r²SCAN run on ZnB2H8 (No. 98) finished: B quadrupolar coupling constant C_Q (absolute value) = 0.945 MHz, highest B NQR frequency = 0.486 MHz
r²SCAN run on Sn3CuPd4La2 (No. 115) finished: volumetric mass density = 8.56 g/cm³